{"formula": "BaS2O7", "sg": "P-1", "xc": "DFT-r2SCAN", "formation energy [eV/atom]": -1.94}
{"formula": "Ca3Ru6B5", "sg": "P-6m2", "xc": "DFT-r2SCAN", "formation energy [eV/atom]": -0.31}
{"formula": "Cu2ZrTe3", "sg": "C2/m", "xc": "DFT-r2SCAN", "volume [Å³/atom]": 25.4}
{"formula": "TlAu3I4", "sg": "P-1", "xc": "r²SCAN+rVV10", "net magnetic moment [μB/atom]": 0.00}